First-principles data

compound  case  functional  remark  Zr 3d5/2 binding energy (referenced to the vacuum level of the adsorbate-free surface, calibrated to one measured line) [eV]
hydroxylated m-ZrO2(-111) slab with 4.5 bridge-bonded OH per nm² of surface  surface Zr atom (bonded to 6 O, and to N of the adsorbate; 1.2 Å below the adsorbate-free surface's top heavy atom) beside the adsorbed product of the step O-Zr(NEtMe)3* + H2O → O-Zr(NEtMe)2(OH)* + HNEtMe (earlier: Zr(NEtMe)4 binds at O-H and loses NEtMe as HNEtMe), adsorbed at an areal density of 0.75/nm²  HSE06 ΔSCF on r²SCAN+rVV10 geometries  its lab check passed, but had no case like this; its calibration, in a metal, may not carry over; the product may have lower forms; less sure for a transition metal in a compound  186.33